At the r2SCAN level, VGd$_{2}$O$_{2}$Se$_{2}$ (space group #166) shows a magnetization M of 0.00 Bohr magnetons per atom.
At the r2SCAN level, Ni11Ge2BTe3 (space group Amm2) shows a formation energy per atom of -0.13 eV per atom.
According to G₀W₀@r2SCAN (with r2SCAN's spin-orbit coupling added), ScBiO$_{4}$ (space group #13) has a calculated energy of the minimum direct gap above E$_{g}$ in G₀W₀ with SO coupling of 0.05 eV.
At the HSE06 level, V$_{3}$O$_{5}$B (space group #18) shows a volume per atom of 9.8 Å³ per atom.
At the r2SCAN+rVV10 level, Be$_{3}$MgPo$_{2}$Te$_{2}$ (space group #115) shows a volume per atom of 26.2 Å³ per atom.
At the r2SCAN level, ZnGa3Ge2As3Te (space group P-3m1) shows a volume per atom of 23.9 Å³ per atom.
At the r2SCAN level, Sr$_{4}$Te$_{3}$ (space group #166) shows a B$_{0}$ of 27 GPa.
According to r2SCAN+U+rVV10, V$_{2}$BF$_{10}$ (space group #1) has a volume per atom of 13.3 Å³ per atom.
At the r2SCAN level, CoFeTaTiAs$_{2}$ (space group #31) shows a formation energy per atom of -0.61 eV per atom.
At the the study of adsorption in HSE06 (starting from r2SCAN's structures) level, CsC$_{8}$(010) (space group #65) shows an energy of oxygen adsorption with the Heyd–Scuseria–Ernzerhof (HSE06) functional of 1.12 eV.
At the r2SCAN+rVV10 level, OsMg$_{19}$S$_{20}$ (space group #47) shows a formation energy per atom of -1.57 eV per atom.
At the r2SCAN+rVV10 level, a neutral Ge vacancy in Ga2Ge2AsTe (space group R3m) shows a vacancy-induced change in total magnetic moment of 0.00 Bohr magnetons.